crystal & symmetry & method & result \\
\hline
HgAg$_2$GeTe$_3$S & Cm & r2SCAN+rVV10 & CBM effective mass 0.14 mₑ \\
YPd$_6$Cu intermetallic & P4/mmm & r²SCAN & absorption cross section per unit volume of a small sphere in water from 400 to 700 nm 14 μm²/μm³; absorption cross section per unit volume of a small sphere in water from 700 to 1350 nm 6.3 μm²/μm³ \\
lithium scandium uranium sulfide LiScUS$_4$ & Imma & r²SCAN & spontaneous magnetization 0.14 T; spin polarization ratio at the Fermi level 100 % \\
calcium aluminum sulfide CaAl$_2$S$_4$ & Cccm & r²SCAN & unsigned quadrupole coupling constant (QCC) of Al 4.93 MHz; Al NQR frequency ν$_{NQR}$ (highest line) 1.45 MHz \\
C$_7$H$_{19}$Cl$_2$CuN$_3$ & P-1 & r2SCAN+rVV10 & magnetic moment 0.00 μB/atom \\
FeNi$_2$Al$_4$ intermetallic & R-3m & r²SCAN & number of 3d electrons per iron atom in filled states 7.0; occupied Fe 3d band center relative to the Fermi level -2.21 eV; number of 3d electrons per nickel atom in filled states 8.9; occupied Ni 3d band center relative to the Fermi level -2.44 eV; number of 3p electrons per aluminum atom in filled states 2.3; occupied Al 3p band center relative to the Fermi level -3.96 eV \\
C$_5$H$_6$N$_2$NiO$_6$ & P-1 & r2SCAN+U+rVV10 & minimum oxygen–hydrogen bond distance d$_{min}$ 0.97 Å; minimum nitrogen–hydrogen bond distance d$_{min}$ 1.02 Å; minimum carbon–hydrogen bond distance d$_{min}$ 1.08 Å; minimum carbon–oxygen bond distance d$_{min}$ 1.25 Å; minimum N–N interatomic distance 1.32 Å; minimum carbon–nitrogen bond distance d$_{min}$ 1.34 Å \\
CaHF & F-43m & r²SCAN & average Bader charge of Ca 1.61 e; average Bader charge of H -0.73 e; average Bader charge of F -0.88 e \\
Sr2Co2O5 & C2 & HSE & calculated minimum direct energy gap 3.58 eV \\
TlPr(SO4)2 & R-3 & r²SCAN & enthalpy of formation -2.01 eV/atom \\
Ba$_2$P$_6$O$_{17}$ & P2$_1$ & r²SCAN & CBM effective mass 0.53 mₑ \\
C$_4$H$_6$Cl$_4$Cu$_4$N$_4$ & P2$_1$/c & r2SCAN+rVV10 & minimum carbon–hydrogen bond distance d$_{min}$ 1.09 Å; minimum carbon–nitrogen bond distance d$_{min}$ 1.34 Å; minimum copper–nitrogen bond distance d$_{min}$ 1.91 Å; minimum copper–chlorine bond distance d$_{min}$ 2.26 Å \\